Calculated properties

[detailed balance with unit sticking on r2SCAN+rVV10//rev-vdW-DF2] single-atom F adsorbate on the mixed Ni+Si termination of NiSi(111) (remark: the same calculation in rev-vdW-DF2 missed its lab check on binding energies): log10 of the desorption rate constant in s⁻¹ (200 °C) = -44.8, log10 of the desorption rate constant in s⁻¹ (300 °C) = -34.4, log10 of the desorption rate constant in s⁻¹ (400 °C) = -27.2
[PBEsol on r2SCAN geometries] cubic Al1 Ru1 (Pm3̄m), vacancy-mediated tin diffusion, on the Ru sublattice, in a pair with one Ru vacancy (remark: not checked against measurements; may not be converged with the cell's size): solute-vacancy binding energy (positive if they attract) = 0.23 eV